Computed values

RPA on RPBE's orbitals, for r2SCAN's lowest face predicts that zinc-blende beryllium polonide has an E_surf (RPA) of 0.48 J m⁻².